MeOH adsorbed on bare tetragonal W2N(001), of the β-Mo2N type, coverage 0.68 per nm², intact by vdW-DF2 (remark: the surface is metastable, as it has a lower form) => shortest bond from adsorbate O to surface W 2.28 Å